Computed values

reaction Ti(C6H6)2* → Ti(cyclo[CCHCHCHCHCH])(C6H6)* + H* on Si-terminated C54-TiSi2(111) precovered with 5.5 I per nm², slab cell with a surface area of 1.82 nm² | RPBE//rev-vdW-DF2 (remark: the barrier may be too low, as DFT didn't follow the whole path; any barrier to entering the layer is left out) | E_TS relative to the gas-phase reactant: 1.94 eV